Calculated properties

rev-vdW-DF2//r2SCAN+rVV10 predicts that the reaction [C4H9S]* + ZnEt2 → Et* + [C4H9S]ZnEt (ZnEt2 = diethylzinc) at a full inhibitor layer of butanethiol (bound by BuSH + OH* → C4H9S* + H2O; 3.3 per nm²) on amorphous HfO2 with 6.7 OH per nm² (1.19 nm² cell) (remark: not checked against measurements; one patch of a glass that a learned potential made) has a reaction energy (from the separated reactants to the separated products) of 0.96 eV.